freestanding (001)-oriented monoclinic ZrO₂ (P21/c) thin film with a thickness of 6 cation layers, 2×1 cell with bare faces: 2 In substituted for Zr, 1 V_O, 54 Å² cell, dopant layer = 2nd cation layer from the surface
functional: r2SCAN on r2SCAN+rVV10 geometries
remark: not checked against measurements
solution energy (taking up bixbyite In2O3 and giving off monoclinic ZrO2): 0.608 eV per In
change on doping in the vacuum-level step (face near the dopants minus far face): -1.12 eV